Calculated properties

formula & space group & case & theory & a-axis lattice constant [Å] & b-axis lattice constant [Å] & unit-cell parameter c [Å] & crystal density [g/cm^3] & nearest-neighbor distance averaged over all atoms [Å] & smallest first-neighbour distance of aluminum [Å] \\
\hline
monoclinic Ga2Al4P3As3 & Pm, monoclinic & -0.5% biaxial strain in the (001) plane & r2SCAN meta-GGA & 6.786 & 3.918 & 9.670 & 3.649 & 2.383 & 2.363 \\